{"compound": "tetragonal SnBrF", "space_group": "P4/nmm", "method": "rev-vdW-DF2", "volume [Å³ per atom]": 21.6}
{"compound": "Ca2Au3", "space_group": "Immm", "system": "(101) surface", "method": "r²SCAN", "surface energy [J/m²]": 0.85}